LiMg2Rh [Fm-3m, No. 225] by r2SCAN → Rh 4d PDOS at E_F (states/eV/Rh atom) 0.35
PdAg8Au3 [P2/m] by r2SCAN → Pd 4d PDOS at E_F (states/eV/Pd atom) 0.24, Ag 4d PDOS at E_F (states/eV/Ag atom) 0.040, Au 5d PDOS at E_F (states/eV/Au atom) 0.064